First-principles data

| Compound | Space group | Functional | Magnetic moment per atom [μB per atom] |
|---|---|---|---|
| Ba6SrCa5 | C2/m | DFT (r2SCAN) | 0.0 |
| BaLa4Mg5 | P4/mmm | DFT (r2SCAN) | 0.0 |
| AgFeCl3 | C2/m | r²SCAN+U+rVV10 | 0.0 |
| Co2IrNb4Se12 | C2/m | r²SCAN+rVV10 | 0.0 |
| Ti2Mn3Ga | P63/mmc | DFT (r2SCAN) | 0.0 |
| TiTa2Mo | P4/mmm | DFT (r2SCAN) | 0.0 |
| La3ScGa2 | Ibam | DFT (r2SCAN) | 0.4 |
| Fr2CeCuCl6 | Fm-3m | r²SCAN+U | 0.1 |
| K3PuSi2O7 | Cmcm | DFT (r2SCAN) | 0.4 |
| Ba3SrAs2N | Immm | r²SCAN+rVV10 | 0.0 |
| AmZnPO | R-3m | DFT (r2SCAN) | 1.5 |
| V3Cu2 | I4/mmm | DFT (r2SCAN) | 0.0 |
| Hf5VFe4 | P4/mmm | DFT (r2SCAN) | 0.0 |
| Cs2HgPu3O12 | P-1 | r²SCAN+U | 0.2 |
| Ba2CaCu2CdO6 | P4/mmm | DFT (r2SCAN) | 0.0 |
| YVMnGe2 | I-4m2 | DFT (r2SCAN) | 0.2 |
| Cs2GaVCl6 | Fm-3m | r²SCAN+U+rVV10 | 0.0 |
| Ta6MnIn | Pm-3 | DFT (r2SCAN) | 0.1 |
| Ba2CaCu3F14 | C2/c | DFT (r2SCAN) | 0.0 |
| Zr8MnGa2 | Immm | DFT (r2SCAN) | 0.0 |
| Ni2Rh3 | C2/m | DFT (r2SCAN) | 0.7 |
| HfMn3Pd12 | P4/mmm | DFT (r2SCAN) | 0.0 |
| NaFeSe2 | C2/c | DFT (r2SCAN) | 0.0 |
| PbPtNpO6 | P-31c | DFT (r2SCAN) | 0.0 |